{"formula": "ordered W0.25Mo0.75STe", "sg": "Pm, monoclinic", "case": "+0.5% (001) biaxial strain", "xc": "PBE+D3(BJ)", "density of states within about 0.4 eV of the Fermi energy [states/eV per atom]": 0.355, "E_strain [meV atom⁻¹]": 0.599, "average in-plane stress (tensile positive) [GPa]": 0.950}
{"formula": "Ti3SiGe4", "sg": "P-43m, cubic", "xc": "PBE", "remark": "doubtful: the cell is unstable against strain in DFT", "elastic stiffness constant C11 [GPa]": 62.38, "elastic stiffness constant C12 [GPa]": 61.30, "elastic stiffness constant C44 [GPa]": -7.90}
{"formula": "Ge6Si5C", "sg": "P3m1, trigonal", "case": "pressure: 10 GPa", "xc": "GFN1-xTB (tight binding)", "density of states within about 0.4 eV of the Fermi energy [states/eV per atom]": 0.099}
{"formula": "AgCuBr2", "sg": "R3m, rhombohedral", "case": "+0.75% [0001] uniaxial strain", "xc": "GFN1-xTB (tight binding)", "calculated smallest direct gap [eV]": 2.106}
{"formula": "Rh2O3(II)-type indium oxide", "case": "+1% (001) biaxial strain", "xc": "PBE", "E_strain [meV atom⁻¹]": 1.905, "average in-plane stress (tensile positive) [GPa]": 2.580}
{"formula": "Sr2TiPbO6", "sg": "I4/m, tetragonal", "xc": "PBEsol", "remark": "doubtful", "reciprocal of the direction-averaged inverse hole effective mass [m0]": 2.322}
{"formula": "V3Pb", "sg": "P63/mmc", "xc": "r2SCAN", "unit-cell parameter a [angstrom]": 5.730, "unit-cell parameter c [angstrom]": 4.527, "ρ_calc [g/cc]": 9.288, "average nearest-neighbor distance [angstrom]": 2.594, "shortest V–X distance (X in the first shell) [angstrom]": 2.501, "maximum first-shell V–neighbour separation r_max [angstrom]": 3.230}
{"formula": "EuPd2Sn2", "sg": "P4/nmm, tetragonal", "case": "+1.5% (100) biaxial strain", "xc": "PBEsol", "highest spin magnetic moment among all atomic sites [Bohr magnetons]": 6.524, "E_strain [meV atom⁻¹]": 3.086, "average in-plane stress (tensile positive) [GPa]": 1.485}